| Formula | Symmetry | Case | Functional | Remark | DOS within ~0.4 eV of E<sub>F</sub> [states/eV per atom] |
|---|---|---|---|---|---|
| hexagonal Ni<sub>6</sub>Si<sub>4</sub>Zr | P-6m2, No. 187 | Ge on the Si site (Ge<sub>Si</sub>) (6-fold site), doped with 25% germanium | DFT-PBEsol | doubtful: the average over energy may be far from the value at the Fermi level itself, and can even change the other way | 0.507 |